Calculated properties

Crystal	Symmetry	Theory	Result
Ba8RhAu3	No. 21	r²SCAN	density of states at the Fermi energy including spin-orbit interaction 0.55 per eV per atom
La10Sn4O3	No. 139	r²SCAN	density of states at the Fermi energy including spin-orbit interaction 0.87 per eV per atom
MnPt8Zn2	No. 12	r²SCAN	density of states at the Fermi energy including spin-orbit interaction 0.62 per eV per atom; spin-orbit-corrected cohesive energy E_coh 4.68 eV atom⁻¹
La3Rh2IrSn3	No. 189	r²SCAN	density of states at the Fermi energy including spin-orbit interaction 0.77 per eV per atom
LaSnH	No. 63	r²SCAN	density of states at the Fermi energy including spin-orbit interaction 0.23 per eV per atom
Y2GaSb	No. 63	r²SCAN+rVV10	density of states at the Fermi energy including spin-orbit interaction 0.31 per eV per atom
Pt4CuGa	No. 12	r²SCAN	density of states at the Fermi energy including spin-orbit interaction 0.48 per eV per atom
Ti3Cu4Sn4	No. 71	r²SCAN	density of states at the Fermi energy including spin-orbit interaction 0.38 per eV per atom
Hf4Co2IrCu	No. 166	r²SCAN	density of states at the Fermi energy including spin-orbit interaction 0.37 per eV per atom; spin-orbit-corrected cohesive energy E_coh 5.98 eV atom⁻¹
PaRhIn5	No. 123	r²SCAN	density of states at the Fermi energy including spin-orbit interaction 0.64 per eV per atom
La2IrAgGa	P21/m	r²SCAN	density of states at the Fermi energy including spin-orbit interaction 0.70 per eV per atom
MoRh2Pt	No. 38	r²SCAN	density of states at the Fermi energy including spin-orbit interaction 0.87 per eV per atom
Ba6BiI5	No. 12	r²SCAN+rVV10	density of states at the Fermi energy including spin-orbit interaction 0.54 per eV per atom
Ba3Pt3In	C2/m	r²SCAN	density of states at the Fermi energy including spin-orbit interaction 0.45 per eV per atom
Ca2Pd4Ge3Sb	No. 115	r²SCAN	density of states at the Fermi energy including spin-orbit interaction 0.44 per eV per atom
MnRuIrGa	No. 216	r²SCAN	density of states at the Fermi energy including spin-orbit interaction 0.52 per eV per atom